{"formula": "bare Cu(111)", "case": "one impact of a neutral 25 eV Ar atom, incident along the normal, on a line that passes 0.71 Å from Cu at the top and 1.90 Å from Cu at the top, slab at 0 K, depths below the host's highest atom, negative above it", "xc": "r2SCAN molecular dynamics", "remark": "one trajectory, not a mean", "depth of the projectile (at 38 fs) [Å]": -0.90, "depth of the projectile (at 52.6 fs) [Å]": -1.11, "depth of the projectile (at 67.2 fs) [Å]": -1.64, "depth of the projectile (at 80.5 fs) [Å]": -2.21, "depth of the projectile (at 106.3 fs) [Å]": -3.35, "depth of the projectile (at 119.2 fs) [Å]": -3.92}
{"formula": "clean W(100)", "case": "one impact of a neutral 8 eV He atom, normally incident, aimed 1.21 Å from one top-layer W atom and 1.58 Å from another, substrate temperature 0 K, depths relative to the highest substrate atom, negative above it", "xc": "r2SCAN molecular dynamics", "remark": "one trajectory, not a mean", "depth of the projectile (at 24.3 fs) [Å]": -0.64, "depth of the projectile (at 28.8 fs) [Å]": -1.14, "depth of the projectile (at 32.7 fs) [Å]": -1.67, "depth of the projectile (at 36.3 fs) [Å]": -2.20, "depth of the projectile (at 43.4 fs) [Å]": -3.28, "depth of the projectile (at 47 fs) [Å]": -3.82}
{"formula": "graphite(0001)", "case": "one impact of a neutral 14 eV Ar atom, incident at 60° from the normal, on a line that passes 1.79 Å from C at the top and 1.37 Å from C at the top, slab at 0 K, depths below the host's highest atom, negative above it", "xc": "r2SCAN molecular dynamics", "remark": "one trajectory, not a mean", "depth of the projectile (at 51.3 fs) [Å]": -1.91, "depth of the projectile (at 70.5 fs) [Å]": -2.14, "depth of the projectile (at 89.7 fs) [Å]": -2.60, "depth of the projectile (at 118.4 fs) [Å]": -3.38, "depth of the projectile (at 137.6 fs) [Å]": -3.91}
{"formula": "amorphous SiO2 with 1.4 free OH per nm²", "case": "one impact of a neutral 25 eV Ar atom, incident along the normal, on a line that passes 1.52 Å from O 3.6 Å below the top and 1.12 Å from O 6.3 Å below the top, slab at 0 K, depths below the host's highest atom, negative above it", "xc": "r2SCAN molecular dynamics", "remark": "one trajectory, not a mean; a learned potential made the glass", "depth of the projectile (at 517.5 fs) [Å]": -2.40}
{"formula": "clean monoclinic HfO2(-111) surface", "case": "one impact of a neutral 25 eV Cl atom, 0° off-normal, 0 K slab, initial line of flight 0.80 Å from O (z = 1.2 Å) and 1.59 Å from Hf (z = 1.2 Å), depth z positive into the slab from the outermost host atom", "xc": "r2SCAN molecular dynamics", "remark": "one trajectory, not a mean", "depth of the projectile (at 0.8 fs) [Å]": -2.91, "depth of the projectile (at 6.1 fs) [Å]": -2.28, "depth of the projectile (at 11.5 fs) [Å]": -1.65, "depth of the projectile (at 16.8 fs) [Å]": -1.02, "depth of the projectile (at 22.3 fs) [Å]": -0.39, "depth of the projectile (at 28.8 fs) [Å]": 0.22}
{"formula": "(100)-oriented Si slab with a 2×1 reconstruction and every dimer atom singly terminated by Br", "case": "one impact of a neutral 15 eV Ar atom, incident along the normal, aimed at a point 0.1 Å from the middle of the widest gap between the top atoms, on a line that passes 1.90 Å from Si 1.2 Å below the top and 0.15 Å from Si 2.5 Å below the top, slab at 0 K, depths below the host's highest atom, negative above it", "xc": "r2SCAN molecular dynamics", "remark": "one trajectory, not a mean", "depth of the projectile (at 661.5 fs) [Å]": -3.71}
{"formula": "clean Pt(111)", "case": "one impact of a neutral 6.8 eV Xe atom, incident angle 45° (0° = normal), undeflected path 1.09 Å from one Pt and 1.00 Å from a second, both in the top layer, sample at 0 K, depths referenced to the topmost host atom, negative outward", "xc": "r2SCAN molecular dynamics", "remark": "one trajectory, not a mean", "depth of the projectile (at 118.5 fs) [Å]": -1.94, "depth of the projectile (at 142 fs) [Å]": -2.01, "depth of the projectile (at 200 fs) [Å]": -2.71, "depth of the projectile (at 227.9 fs) [Å]": -3.10, "depth of the projectile (at 255.7 fs) [Å]": -3.49, "depth of the projectile (at 311.6 fs) [Å]": -4.26}
{"formula": "bare Mo(110)", "case": "one impact of a neutral 25 eV Ar atom, incident along the normal, on a line that passes 1.56 Å from Mo at the top and 1.68 Å from Mo at the top, slab at 0 K, depths below the host's highest atom, negative above it", "xc": "r2SCAN molecular dynamics", "remark": "one trajectory, not a mean", "depth of the projectile (at 49.7 fs) [Å]": -0.09, "depth of the projectile (at 118.2 fs) [Å]": -1.04, "depth of the projectile (at 139.9 fs) [Å]": -1.70, "depth of the projectile (at 160.2 fs) [Å]": -2.35, "depth of the projectile (at 199.8 fs) [Å]": -3.65}
{"formula": "restructured a-Si3N4 with NH2 and NH", "case": "one impact of a neutral 25 eV Ar atom, incident along the normal, aimed at a point 0.1 Å from the middle of the widest gap between the top atoms, on a line that passes 1.87 Å from H 2.1 Å below the top and 0.54 Å from N 3.1 Å below the top, slab at 0 K, depths below the host's highest atom, negative above it", "xc": "r2SCAN molecular dynamics", "remark": "one trajectory, not a mean; a learned potential made the glass", "depth of the projectile (at 1.2 fs) [Å]": -0.60, "depth of the projectile (at 7.1 fs) [Å]": 0.05, "depth of the projectile (at 13 fs) [Å]": 0.70, "depth of the projectile (at 19.2 fs) [Å]": 1.34, "depth of the projectile (at 24.8 fs) [Å]": 1.84, "depth of the projectile (at 27.8 fs) [Å]": 2.04}
{"formula": "p(2×2)-reconstructed clean Ge(100) with buckled dimers", "case": "one impact of a neutral 25 eV Ar atom, incident along the normal, on a line that passes 0.78 Å from Ge 3.0 Å below the top and 1.28 Å from Ge 4.4 Å below the top, slab at 0 K, depths below the host's highest atom, negative above it", "xc": "r2SCAN molecular dynamics", "remark": "one trajectory, not a mean", "depth of the projectile (at 1.2 fs) [Å]": -2.27, "depth of the projectile (at 7.1 fs) [Å]": -1.62, "depth of the projectile (at 13 fs) [Å]": -0.97, "depth of the projectile (at 19 fs) [Å]": -0.32, "depth of the projectile (at 25 fs) [Å]": 0.33, "depth of the projectile (at 31.5 fs) [Å]": 0.97}
{"formula": "one-layer-thick 2D MoS2", "case": "one impact of a neutral 25 eV H atom, normally incident, aimed 1.44 Å from one top-layer S atom and 1.89 Å from another, substrate temperature 0 K, depths relative to the highest substrate atom, negative above it", "xc": "r2SCAN molecular dynamics", "remark": "one trajectory, not a mean", "depth of the projectile (at 5.6 fs) [Å]": 1.12, "depth of the projectile (at 6.1 fs) [Å]": 1.48, "depth of the projectile (at 7.4 fs) [Å]": 2.37, "depth of the projectile (at 9.3 fs) [Å]": 3.62, "depth of the projectile (at 10.2 fs) [Å]": 4.25, "depth of the projectile (at 12 fs) [Å]": 5.50}
{"formula": "clean Ru(0001)", "case": "one impact of a neutral 25 eV F atom, incident perpendicular to a 0 K slab, targeted 0.1 Å from the uppermost Ru atom, undeflected path passing 0.10 Å from a top Ru atom and 1.48 Å from one 2.0 Å below the top, depths positive below and negative above the uppermost host atom", "xc": "r2SCAN molecular dynamics", "remark": "one trajectory, not a mean", "depth of the projectile (at 25.4 fs) [Å]": -2.44}